First-principles data

1. Zr2Zn3 (P4/mbm), V_Zn^× center (4-fold site), Zr-rich case, periodic cell with 30 atoms: HSE (remark: doubtful: it includes the strain energy of another functional's geometry) ΔE_f 1.88 eV